{"formula": "Fe6Ge2N", "sg": "No. 123", "xc": "DFT-r2SCAN", "electrons per atom (filled shells, N 2p)": 4.3, "band centre from the Fermi level (filled shells, N 2p) [eV]": -6.84}
{"formula": "C14 Laves phase ScTc2", "sg": "P63/mmc", "xc": "DFT-r2SCAN", "electrons per atom (filled shells, Sc 3d)": 1.8, "band centre from the Fermi level (filled shells, Sc 3d) [eV]": -1.85, "electrons per atom (filled shells, Tc 4d)": 6.1, "band centre from the Fermi level (filled shells, Tc 4d) [eV]": -2.65}